Simulation summary

Ti3GeO8 (C222) was studied in DD-r²SCANH with spin-orbit coupling, where its offset of the lowest direct gap above the band gap computed with DD-r²SCANH equals 0.00 eV.
Within DD-r²SCANH with spin-orbit coupling, cubic barium thorate is found to have an offset of the lowest direct gap above the band gap computed with DD-r²SCANH of 0.00 eV.
Within DD-r²SCANH with spin-orbit coupling, Cu2CdSiTeSe3 (Cm) is found to have an offset of the lowest direct gap above the band gap computed with DD-r²SCANH of 0.00 eV.
Within DD-r²SCANH with spin-orbit coupling, wurtsalt ZnZrN2 is found to have an offset of the lowest direct gap above the band gap computed with DD-r²SCANH of 0.70 eV.
Within DD-r²SCANH with spin-orbit coupling, zinc-blende MgSe (F-43m) is found to have an offset of the lowest direct gap above the band gap computed with DD-r²SCANH of 0.00 eV.
Within DD-r²SCANH with spin-orbit coupling, wurtzite GaP (P63mc) is found to have an offset of the lowest direct gap above the band gap computed with DD-r²SCANH of 0.01 eV.
Within DD-r²SCANH with spin-orbit coupling, YAgTe2 (P-421m) is found to have an offset of the lowest direct gap above the band gap computed with DD-r²SCANH of 0.03 eV.
Within DD-r²SCANH with spin-orbit coupling, InGa3O6 (Cm) is found to have an offset of the lowest direct gap above the band gap computed with DD-r²SCANH of 0.28 eV.
Within DD-r²SCANH with spin-orbit coupling, Cd3BeSe4 (I-42m) is found to have an offset of the lowest direct gap above the band gap computed with DD-r²SCANH of 0.00 eV.
Within DD-r²SCANH with spin-orbit coupling, Mg4Te3Se (P-4m2) is found to have an offset of the lowest direct gap above the band gap computed with DD-r²SCANH of 0.00 eV.
KTaWO6 (R3m) was studied in DD-r²SCANH with spin-orbit coupling, where its offset of the lowest direct gap above the band gap computed with DD-r²SCANH equals 0.00 eV.
Zn5SeS4 (I-4) was studied in DD-r²SCANH with spin-orbit coupling, where its offset of the lowest direct gap above the band gap computed with DD-r²SCANH equals 0.00 eV.
Within DD-r²SCANH with spin-orbit coupling, Mg2Zn3SeS4 (I-4m2) is found to have an offset of the lowest direct gap above the band gap computed with DD-r²SCANH of 0.00 eV.
Within DD-r²SCANH with spin-orbit coupling, Bi2GeO5 (Cmc21) is found to have an offset of the lowest direct gap above the band gap computed with DD-r²SCANH of 0.24 eV.
Within DD-r²SCANH, MgP2 (Pna21) is found to have an offset of the lowest direct gap above the band gap computed with DD-r²SCANH of 0.26 eV.
Within DD-r²SCANH with spin-orbit coupling, Sr2HgSe3 (Cc) is found to have an offset of the lowest direct gap above the band gap computed with DD-r²SCANH of 0.02 eV.
magnesium sulfide (F-43m) was studied in DD-r²SCANH, where its offset of the lowest direct gap above the band gap computed with DD-r²SCANH equals 0.00 eV.
Within DD-r²SCANH with spin-orbit coupling, BaZn(CN2)2 (Pbca) is found to have an offset of the lowest direct gap above the band gap computed with DD-r²SCANH of 0.11 eV.
tetragonal perovskite strontium hafnate was studied in DD-r²SCANH with spin-orbit coupling, where its offset of the lowest direct gap above the band gap computed with DD-r²SCANH equals 0.00 eV.
Within DD-r²SCANH with spin-orbit coupling, HgZn3Te4 (I-42m) is found to have an offset of the lowest direct gap above the band gap computed with DD-r²SCANH of 0.00 eV.
colquiriite-type LiCaGaF6 was studied in DD-r²SCANH with spin-orbit coupling, where its offset of the lowest direct gap above the band gap computed with DD-r²SCANH equals 0.05 eV.
Within DD-r²SCANH with spin-orbit coupling, SrHfN2 (P4/nmm) is found to have an offset of the lowest direct gap above the band gap computed with DD-r²SCANH of 0.00 eV.
LiGa3As2Te2 (P-4m2) was studied in DD-r²SCANH with spin-orbit coupling, where its offset of the lowest direct gap above the band gap computed with DD-r²SCANH equals 0.01 eV.
Within DD-r²SCANH with spin-orbit coupling, Sc2GeO5 (C2/c) is found to have an offset of the lowest direct gap above the band gap computed with DD-r²SCANH of 0.01 eV.
orthorhombic polyethylene (CH2) was studied in DD-r²SCANH, where its offset of the lowest direct gap above the band gap computed with DD-r²SCANH equals 0.00 eV.
Within DD-r²SCANH with spin-orbit coupling, SrGe7P10 (P1) is found to have an offset of the lowest direct gap above the band gap computed with DD-r²SCANH of 0.24 eV.
strontium orthostannate (Cmce) was studied in DD-r²SCANH with spin-orbit coupling, where its offset of the lowest direct gap above the band gap computed with DD-r²SCANH equals 0.11 eV.
Within DD-r²SCANH with spin-orbit coupling, Cu2ZnGeSe4 (I-4) is found to have an offset of the lowest direct gap above the band gap computed with DD-r²SCANH of 0.00 eV.
MoS2 (P63/mmc) was studied in DD-r²SCANH with spin-orbit coupling, where its offset of the lowest direct gap above the band gap computed with DD-r²SCANH equals 1.06 eV.
aurivilliusite (Hg2OI) was studied in DD-r²SCANH with spin-orbit coupling, where its offset of the lowest direct gap above the band gap computed with DD-r²SCANH equals 0.19 eV.
Within DD-r²SCANH with spin-orbit coupling, rubidium peroxide (Immm) is found to have an offset of the lowest direct gap above the band gap computed with DD-r²SCANH of 0.08 eV.
AgCuGa2O4 (P-6m2) was studied in DD-r²SCANH with spin-orbit coupling, where its offset of the lowest direct gap above the band gap computed with DD-r²SCANH equals 1.29 eV.